Simulation summary

Formula & Space group & System & Functional & Density of states within about 0.4 eV of the Fermi energy [states/eV per atom] \\
\hline
Li2IrGa & F-43m & Si dopant on a Ga site, 1 of 8 replaced & PBEsol & 0.300 \\
Pb2CGe & R3m & - & PBE & 0.302 \\